Simulation summary

According to ωB97M-V/C-PCM//B3LYP-D4, aqueous In-As scission with HBr as the etching species (InCl₂(H₂O)-AsH₂ cluster for InAs) (3 additional explicit water molecules, 1 M preassociated etchant, incoming ligand binds to the metal first) (remark: this method missed its lab check; includes the metal's uptake of water; the metal may hold too few waters) has a product-complex free energy at 25 °C, referenced to the free reactants of -20.0 kJ mol⁻¹.
According to rev-vdW-DF2, the reaction Rh(C2H5)(CO)2* + H* → Rh(CO)2* + C2H6* on Al/Rh-terminated RhAl(110) (remark: this method puts whole depositions too far uphill) has a reaction energy relative to isolated adsorbed species, without coadsorbate interactions of -0.52 eV.